First-principles data

| Crystal | Space group | Case | Functional | Calculated min. direct gap [eV] | measured |
|---|---|---|---|---|---|
| rhombohedral BiI6InNa2 | R3 | - | optB86b-vdW | 1.651 | - |
| orthorhombic Sc2Se3 | Fddd | - | DFT-HSE06 | 1.505 | band gap = 2.13 eV |
| Sc2H2FBr3 | P3m1 | +6.75% shear strain between [11-20] and [0001] | GW (G0W0@r2SCAN) | 5.020 | - |
| Pb7SSe4Te2 | R-3m | -0.8% uniaxial strain along [11-20] | DFT-r2SCAN | 0.775 | - |